Computed values

Crystal & Symmetry & System & Method & Remark & Mean distance from Si to 3 O neighbours (for the defect's Si) [Å] \\
\hline
m-HfO$_{2}$ & - & substitutional Si on the Hf site, defect charge 0, C1 point symmetry & HSE06 at r2SCAN's lattice & - & 1.664 \\
HfZrO4 & Pc & Si on Hf's site, polar orthorhombic phase, Hf and Zr in alternate (001) planes, charge 0, C1 symmetry & RPBE at r2SCAN's lattice & the structure may be metastable in r2SCAN & 1.637 \\